DFT results

PBEsol run on Y3Sc3In2N8 [Pm] finished: theoretical maximum gap around the Fermi energy = 0.458 eV, theoretical electronic gap between occupied and empty levels = 0.458 eV
HSE06 run on ordered Ge0.3125Si0.6875 [Cm] finished: theoretical maximum gap around the Fermi energy = 1.097 eV, theoretical electronic gap between occupied and empty levels = 1.097 eV
r2SCAN+rVV10 run on ordered Cd0.4Hg0.6S0.6Se0.4 [Imm2] finished: theoretical maximum gap around the Fermi energy = 0.201 eV, theoretical electronic gap between occupied and empty levels = 0.201 eV
WC run on CdPSe2S, ultrathin sheet finished: theoretical maximum gap around the Fermi energy = 1.458 eV, theoretical electronic gap between occupied and empty levels = 1.458 eV